[PBEsol] SmBi2 (space group No. 63): Hubbard-I f-to-conduction-band excitation energy = 6.2 eV
[PBEsol] Eu2BiO4Cl (space group No. 99): Hubbard-I f-to-conduction-band excitation energy = 7.9 eV